Calculated properties

Task: estimate the r²SCAN+U with independent particles and r²SCAN+U's gap, at long wavelengths result for CaNbO6VY (space group Pc) (gap: own, wavelength: 589, thickness: 30).
Answer: index of refraction n(λ → ∞) at the independent-particle level 2.58 and static birefringence Δn (IPA) 0.153

Q: What does r²SCAN+rVV10 with independent particles and HSE06's gap, at long wavelengths give for tetragonal AgInSe2 (gap: HSE06, wavelength: 1550, thickness: 500)?
A: The index of refraction n(λ → ∞) at the independent-particle level is 2.76 and the static birefringence Δn (IPA) is 0.002.
Experimentally, it has a refractive index of 2.62 (chalcopyrite, at 10600 nm) and a size of the birefringence of 0.003 (ne > no).

Q: What does r²SCAN with independent particles and HSEsol's gap, at long wavelengths give for AuSi2P3 (space group Cmc21) (gap: own, wavelength: 1310, thickness: 500)?
A: The index of refraction n(λ → ∞) at the independent-particle level is 3.64 and the static birefringence Δn (IPA) is 0.129.

Task: estimate the r²SCAN with independent particles and HSE06's gap, at long wavelengths result for BiLaO10Tc2 (space group Pc) (gap: HSE06, wavelength: 589, thickness: 500).
Answer: index of refraction n(λ → ∞) at the independent-particle level 2.16 and static birefringence Δn (IPA) 0.026